We ran PET-OMAD, Reuss's bound at 300 K (on a structure that the potential relaxed and DFT didn't) on MgAl2S4 (I-42m) and found that its Reuss bulk modulus at 300 K by a learned potential is 41 GPa.
When TbLuW2C3 (Cm) is calculated with PET-OMat, Reuss's bound at 300 K, on a structure that the potential relaxed and DFT didn't, the Reuss bulk modulus at 300 K by a learned potential is 162.4 GPa.
We ran a learned potential, Reuss's bound at 300 K, on a structure that the potential relaxed and DFT didn't on PdGe (Pnma) and found that its Reuss bulk modulus at 300 K by a learned potential is 140.3 GPa.
We ran a learned potential, Reuss's bound at 300 K, on a structure that the potential relaxed and DFT didn't on ScPdSn (P-62c) and found that its Reuss bulk modulus at 300 K by a learned potential is 111 GPa.